DFT results

Q: What does GGA-PBE give for MnZnOTe (P3m1) (-1% biaxial strain parallel to (0001))?
A: The lattice parameter a is 3.872 Å, the cell parameter along the c axis is 6.300 Å, the ρ is 5.357 g/cm³, the mean nearest-neighbour distance is 2.188 Å, the minimum distance from Te to its nearest neighbors is 2.566 Å and the first-shell Te bond distance (max.) is 2.802 Å.

Task: estimate the GGA-PBEsol result for TaNbSe5 (Amm2) (pressurized to 0.5 GPa).
Answer: lattice parameter a 4.948 Å, b-axis lattice constant 5.096 Å, cell parameter along the c axis 15.20 Å, ρ 5.795 g/cm³, mean nearest-neighbour distance 2.486 Å and minimum distance from Se to its nearest neighbors 2.451 Å

Q: What does rev-vdW-DF2 give for InBN2 (R32) (pressurized to 8 GPa)?
A: The lattice parameter a is 5.077 Å, the cell parameter along the c axis is 18.52 Å, the ρ is 5.554 g/cm³, the mean nearest-neighbour distance is 1.615 Å, the minimum distance from N to its nearest neighbors is 1.408 Å and the first-shell N bond distance (max.) is 1.531 Å.

Q: What does GGA-PBE give for ordered Hf0.5Zr0.5O2 (Cmmm) (under uniaxial strain of +3% in the [001] direction)?
A: The lattice parameter a is 6.828 Å, the b-axis lattice constant is 6.845 Å, the cell parameter along the c axis is 3.342 Å, the ρ is 7.095 g/cm³, the mean nearest-neighbour distance is 2.098 Å and the minimum distance from Zr to its nearest neighbors is 2.110 Å.

Q: What does r2SCAN+D3(BJ) give for SnGeO3 (C2/m) (-1.5% biaxial strain parallel to (001))?
A: The lattice parameter a is 13.83 Å, the b-axis lattice constant is 2.928 Å, the cell parameter along the c axis is 7.399 Å, the ρ is 5.907 g/cm³, the mean nearest-neighbour distance is 1.928 Å and the minimum distance from Sn to its nearest neighbors is 2.101 Å.

Task: estimate the r²SCAN result for RbScHf2O6 (Amm2) (at 5 GPa).
Answer: lattice parameter a 8.088 Å, b-axis lattice constant 5.643 Å, cell parameter along the c axis 5.864 Å, ρ 7.240 g/cm³, mean nearest-neighbour distance 2.082 Å and minimum distance from Hf to its nearest neighbors 2.004 Å

Task: estimate the r²SCAN result for V12AlSn3 (Pmmm) (pressurized to 10 GPa).
Answer: lattice parameter a 4.834 Å, b-axis lattice constant 4.845 Å, cell parameter along the c axis 9.558 Å, ρ 7.377 g/cm³, mean nearest-neighbour distance 2.436 Å and minimum distance from V to its nearest neighbors 2.232 Å

Q: What does GGA-PBEsol give for Pb2SnHgTe4 (P4/mmm) (+3% biaxial strain parallel to (110))?
A: The lattice parameter a is 4.488 Å, the cell parameter along the c axis is 13.09 Å, the ρ is 7.842 g/cm³, the mean nearest-neighbour distance is 3.114 Å, the minimum distance from Hg to its nearest neighbors is 3.113 Å and the first-shell Hg bond distance (max.) is 3.374 Å.

Task: estimate the GGA-PBEsol result for ordered Sn0.5Si0.125Ge0.375 (P3m1) (+1.5% biaxial strain parallel to (0001)).
Answer: lattice parameter a 4.350 Å, cell parameter along the c axis 14.04 Å, ρ 5.204 g/cm³, mean nearest-neighbour distance 2.580 Å, minimum distance from Ge to its nearest neighbors 2.464 Å and first-shell Ge bond distance (max.) 2.659 Å

Task: estimate the rev-vdW-DF2 result for TiPbS2Se2 (P3m1) (+0.75% biaxial strain parallel to (0001)).
Answer: lattice parameter a 3.710 Å, cell parameter along the c axis 11.77 Å, ρ 5.648 g/cm³, mean nearest-neighbour distance 2.620 Å, minimum distance from Ti to its nearest neighbors 2.468 Å and first-shell Ti bond distance (max.) 2.629 Å

Task: estimate the GGA-PBEsol result for ordered Al1.5Ga0.5O3 (R3) (pressurized to 12 GPa).
Answer: lattice parameter a 4.763 Å, cell parameter along the c axis 12.90 Å, ρ 4.849 g/cm³, mean nearest-neighbour distance 1.844 Å, minimum distance from O to its nearest neighbors 1.838 Å and first-shell O bond distance (max.) 2.065 Å

Q: What does GGA-PBE give for SrHfCO (R3m)?
A: The lattice parameter a is 3.429 Å, the cell parameter along the c axis is 17.88 Å, the ρ is 8.050 g/cm³, the mean nearest-neighbour distance is 2.363 Å, the minimum distance from Hf to its nearest neighbors is 2.222 Å and the first-shell Hf bond distance (max.) is 2.442 Å.